trigonal Mg2ZnSb2 in No. 156, neutral vacant zinc site (VZn), 45-atom cell; DFT (PBEsol); density of states within about 0.4 eV of the Fermi level 0.197 states/eV per atom